{"formula": "Zn_Hf near the a-HfO2/a-InGaZn4O7 interface", "case": "a-HfO2 side, 1.0 Å from interface 1, site with 5 O nearest neighbors", "xc": "HSE06", "remark": "one site in one model; a metastable level; the glass itself may hold the carrier; this method missed its lab check", "thermodynamic transition level ε(0/-1) relative to the valence band maximum of amorphous InGaZn4O7 [eV]": 1.89, "depth of the (0/-1) defect level below the conduction band edge of amorphous InGaZn4O7 [eV]": 0.59, "thermodynamic transition level ε(0/-1) relative to the valence band maximum of amorphous HfO2 [eV]": 1.62, "depth of the (0/-1) defect level below the conduction band edge of amorphous HfO2 [eV]": 3.94}
{"formula": "amorphous InGaZnO4", "case": "O atom (bonded to 1 In, 1 Ga and 2 Zn; 3.13 Å from the defect) at an O vacancy holding two H (charge +2; as one H on metal and a hydroxyl; the missing O was bonded to 1 In, 1 Ga and 1 Zn; nearest metals Ga at 1.8 Å, In at 2.4 Å, Zn at 2.5 Å, Zn at 3.0 Å and Ga at 3.6 Å)", "xc": "r2SCAN", "remark": "not checked against measurements; a learned potential made the glass; without the cell's charged background, about 0.2 eV higher per unit of positive charge; with the core hole its sign may differ", "initial-state O 1s core-level shift (CLS) from the mean O binding energy in the defect-free film [eV]": 0.03, "change in the atom's initial-state O 1s binding energy on introducing the defect [eV]": 0.12}
{"formula": "gaseous InMe3(PMe3)", "case": "name: trimethyl(trimethylphosphine)indium", "xc": "r²SCAN-D4//ωB97X-D3(BJ)", "remark": "not checked against measurements; the ion is at best metastable", "vertical electron detachment energy of the weakly bound anionic fragment complex [eV]": 1.21}
{"formula": "aqueous SiH2(NH2)-NHSiH3", "case": "before any attack on the bond shown by the dash", "xc": "B3LYP-D4/C-PCM", "silicon–nitrogen separation along the bond to the leaving group [angstrom]": 1.726}
{"formula": "InGaZnO4 (R3m) with [Si_Zn] = 7.7×10²⁰ cm⁻³ (6.25% of all Zn sites)", "case": "host crystal with unmixed Ga and Zn layers at its undoped r2SCAN lattice constants, regularly spaced neutral dopants on sites with mirror symmetry only, without spin-orbit effects", "xc": "LAK on r²SCAN geometries", "remark": "the same calculation in HSE06 missed its lab check", "E_F − E_V [eV]": 3.354, "doping-induced increase in optical bandgap [eV]": 1.399, "electron optical mass [m_0]": 0.499, "unscreened plasma frequency [eV]": 2.06}
{"formula": "the gas-phase ion-pair formation e⁻ + TiClBr2 → TiBr2⁺ + Cl⁻ + e⁻", "xc": "CCSD(T)//ωB97X-D3(BJ)", "remark": "not checked against measurements", "reaction threshold energy from thermochemistry at 0 K [eV]": 8.98}
{"formula": "4H-SiC(0001), with one H on each top Si atom", "case": "reaction Si-H* + Hf(NMe2)4 → Si-Hf(NMe2)3* + HNMe2 (ligand exchange on a hydrogen-ended surface), 0.98 nm² cell", "xc": "r²SCAN+rVV10", "remark": "on the hexagonally stacked one of this polytype's two terraces", "Hf-Si internuclear distance across the new bond in the optimized product structure [angstrom]": 2.92}
{"formula": "gas-phase dissociation AlH(OSiMe3)⁺ (rearranged) → AlH⁺ + OSiMe3", "xc": "ωB97M-V//ωB97X-D3(BJ)", "remark": "not checked against measurements", "E_diss at 0 K [eV]": 5.99}
{"formula": "Au adatom on a freestanding 1T-phase HfS2 monolayer", "xc": "HSE06", "remark": "depends on the cell's size; such values missed their lab check", "ε(0/-) − E_v [eV]": 2.01, "E_c − ε(0/-) [eV]": 0.17, "position of the 0/-1 defect transition level relative to E_vac [eV]": -5.05}
{"formula": "aqueous-phase reaction of F⁻ with SiH(SiH3)(OH)-SiH3 (Si cluster model) that breaks the Si-Si bond", "case": "associative attack at 1 molar etchant, with 3 more water molecules included explicitly", "xc": "ωB97M-V/C-PCM//B3LYP-D4", "remark": "this method missed its lab check", "ΔG of the reactant complex vs. separated reactants (25 °C) [kJ/mol]": 21.7, "ΔG of TS1 for Si-F bond formation at 25 °C with respect to the separate reactants [kJ/mol]": 36.9, "G_rel of the 1st intermediate (adduct, T = 25 °C, referenced to separated reactants) [kJ/mol]": 26.0, "relative free energy of the bond-cleaved second intermediate bearing a new group on its center (25 °C, sum of isolated reactants set to zero) [kJ/mol]": 40.1, "product-complex free energy at 25 °C, referenced to the free reactants [kJ/mol]": -66.5}
{"formula": "a-InZnO (In:Zn = 1:3)", "case": "O atom (bonded to 4 Zn; 3.83 Å from the defect) at an O vacancy (charge 0; the missing O was bonded to 1 In and 3 Zn; nearest metals In at 1.7 Å, Zn at 1.8 Å, Zn at 1.9 Å, Zn at 2.3 Å and Zn at 3.4 Å)", "xc": "r2SCAN", "remark": "not checked against measurements; a learned potential made the glass; with the core hole its sign may differ", "initial-state O 1s core-level shift (CLS) from the mean O binding energy in the defect-free film [eV]": -0.04, "change in the atom's initial-state O 1s binding energy on introducing the defect [eV]": -0.03}
{"formula": "pristine W(110)", "case": "reaction Hf(NEtMe)4 → C12H31HfN4* + H* (by C-H scission; Hf(NEtMe)4 = tetrakis(ethylmethylamido)hafnium) at a full inhibitor layer of pyridine (bound by pyridine → C5H4N* + ½ H2; 4.7 per nm²), 1.48 nm² periodic slab model", "xc": "r²SCAN+rVV10", "remark": "not checked against measurements; the inhibitors move aside, over an unknown barrier", "ΔE_rxn (separated reactants → adsorbed products) [eV]": 0.39}